DFT results

## amorphous Ta2O5 with 4.7 OH per nm², surface Ta atom (bonded to 5 O, and to S of the adsorbate; 3.8 Å below the adsorbate-free surface's top heavy atom) beside intact adsorbed EtSH, coverage 0.79 per nm²
r2SCAN+rVV10 results
remark: one small patch, and a learned potential made the glass; the surface is metastable, as it has a lower form
smallest bond length d(Ta–O): 1.86 Å
longest Ta–O bond length: 1.99 Å
substrate–adsorbate bond distance d(Ta–S): 2.86 Å